DFT results

VASP (HSE06 single points, Freysoldt) run on threefold-coordinated oxygen vacancy adjacent to Al in 4 nm HfO2 on 3 nm SiO2 finished: E_b = 1.26 eV, program/erase window = 3.75 V, base-10 logarithm of the retention time t_ret in s = 3.49, log10 of the erase time in seconds = -3.19
r2SCAN run on orthorhombic PrNiH2 (praseodymium nickel hydride) (space group Cmcm, #63) (remark: 4f moments left out; the magnetic order is undecided) finished: net spin moment = 0.0 μB per atom
r2SCAN run on LaCuAs2 (space group I4/mmm) finished: theoretical density = 7.02 g/cm^3, formation energy with respect to competing phases = 7 meV/atom, E_coh per atom = 4.38 eV/atom, Fermi-level density of states = 0.22 per eV per atom
r2SCAN run on A15 BeMo3, (100) facet finished: work function φ = 4.2 eV